Calculated properties

* Y6In3O2 (I4/mmm, no. 139), +2.4% biaxial strain parallel to (001), zero out-of-plane strain: HSE electronic DOS in a window of about ±0.4 eV centered on the Fermi energy 0.379 states/eV per atom, elastic strain energy 12.47 meV/atom, average of the two in-plane principal stresses (tension taken as positive) 3.342 GPa
* Sn7Si2C3 (P3m1, no. 156): PET-OMAD-S (machine-learned potential) (remark: without LO-TO splitting) top zone-centre optical mode 647 1/cm
* NbPtS2Te2 (P2/m, no. 10): vdW-DF-cx volume 22 Å3/atom
* NaFeS2 (I-42d, no. 122), same cell size and shape as AgFeS2: GGA-PBEsol magnetization M 0.0 μ_B/atom
* MgFePd6 (Cmcm, no. 63): PET-OMat-S (machine-learned potential) K0 116 GPa
* O2BrF (Cc, no. 9), at a pressure of 1 GPa: HSE06+D3 theoretical Eg^dir 4.398 eV
* Co3Pd (P-6m2, no. 187): RPA@PBEsol (remark: doubtful: it includes the strain energy of another functional's geometry) heat of formation 0.0 eV per atom
* RuCu3Ni5 (I-4m2, no. 119): r²SCAN magnetization M 0.7 μ_B/atom
* CsKSeF6 (P312): GGA-PBEsol (remark: doubtful) directionally averaged hole effective mass (harmonic mean) 4.138 m₀
* SrZrTeO6 (P312, no. 149): HSE theoretical VBM–CBM gap 4.6 eV
* PbSiGe2 (Pmm2): sX-LDA theoretical VBM–CBM gap 0.0 eV
* TaWMo2S8 (Cm, no. 8), (100) biaxial strain, ε = -2.4%: MS1 electronic DOS in a window of about ±0.4 eV centered on the Fermi energy 0.272 states/eV per atom
* SmNi2Sb2 (I4/mmm): GGA-PBEsol (remark: not the ground state) electronic DOS in a window of about ±0.2 eV centered on the Fermi energy 2.402 states/eV per atom, spin polarization P close to the Fermi level 80.69 %, largest local spin magnetic moment μ_spin 5.446 μB
* SnVS3Se (Pm): DFT-LDA magnetization M 0.1 μ_B/atom
* Ca2HfNb3Ir4 (C222, no. 21): HSE (remark: doubtful: it includes the strain energy of another functional's geometry) heat of formation -0.7 eV per atom
* CdGeZn2O4 (P2/m, no. 10): AM05 theoretical Eg^dir 1.617 eV
* RuCu4Al5 (C2/m): r²SCAN K0 135 GPa
* Al3B4N4P3 (R3m): r2SCAN+rVV10 electronic DOS in a window of about ±0.4 eV centered on the Fermi energy 0.086 states/eV per atom
* RuNi6Cu (P4/mmm): HSE theoretical VBM–CBM gap 0.0 eV
* ZrAs2O6F2 (P-3m1, no. 164): evGW0@r2SCAN theoretical VBM–CBM gap 7.3 eV
* Ti3GaN (Cmcm, no. 63): HSE12s volume 13 Å3/atom
* Sb4Te3 (R-3m, no. 166), uniaxially strained by -3% along [11-20]: MACE-MPA-0 (machine-learned potential) volume 33 Å3/atom
* BaSr3Au4Sn4 (C2/m, no. 12): DFT-LDA (remark: doubtful: it relaxed to a cell whose proportions differ from the given one's by over 8%) heat of formation -0.7 eV per atom
* Cs3SF (Pm-3m, no. 221): HSE crystal density 4.081 g/cm³, nearest-neighbor distance averaged over all atoms 3.074 angstrom, length of lattice vector a 5.678 angstrom, avg. NN distance at the Cs site (2 neighbors) 2.839 angstrom
* Ga3Te4 (C2/m, no. 12): r²SCAN heat of formation -0.2 eV per atom
* C18H16O4S2 (P21/c), at 4 GPa: DFT-LDA theoretical Eg^dir 2.520 eV
* SnTaSTe3 (P3m1, no. 156): r2SCAN+D3(BJ) electronic DOS in a window of about ±0.2 eV centered on the Fermi energy 0.741 states/eV per atom
* Ba5In (P4/mmm, no. 123), uniaxially strained by +2% along [100]: r²SCAN unit cell dimension c 17.91 angstrom, crystal density 3.854 g/cm³, nearest-neighbor distance averaged over all atoms 4.008 angstrom, minimum first-shell coordination distance d_min of In 3.664 angstrom, maximum distance from In to its first-shell neighbors 3.664 angstrom, average transverse strain -0.513 %
* In2Ga3N4Sb (R3m, no. 160): HSE theoretical VBM–CBM gap 0.0 eV
* ScGaN2 (P3m1, no. 156), at a pressure of 3 GPa: DFT-LDA electron effective mass 0.22 m₀
* SrCaAg2AsP (P-3m1, no. 164), +3% biaxial strain parallel to (0001), zero out-of-plane strain: HSE theoretical Eg^dir 0.363 eV, elastic strain energy 22.29 meV/atom, average of the two in-plane principal stresses (tension taken as positive) 4.851 GPa
* Sc2Pt11AuIn2 (I4/mmm, no. 139): PET-OMat-S (machine-learned potential) volume 16 Å3/atom